{"formula": "cubic LaPdSb", "sg": "#216", "case": "in the unit cell of ErPdSb", "xc": "HSE", "calculated band gap [eV]": 0.6}
{"formula": "Mg3BN3", "sg": "P63/mmc", "case": "at 12 GPa", "xc": "HSE", "calculated band gap [eV]": 2.7}